Computed values

At the DFT (PBEsol) level, Hf substituting for La in La2Zn17 (R-3m) (1 in 4) shows a substitution energy E_sub of 1.76 eV.
At the DFT (PBE) level, Mg5ZnO6 (C2/m) shows a length of lattice vector a of 15.66 Å, a lattice constant b of 3.016 Å and a length of lattice vector c of 5.219 Å.
According to DFT (r2SCAN), PbScAlSnO6 (R3, No. 146) has a me* of 1.13 m_0.
At the DFT (r2SCAN) level, the (0001) surface of MoPb2 (P6222) (15.1 Å film) shows a workfunction of 4.12 eV.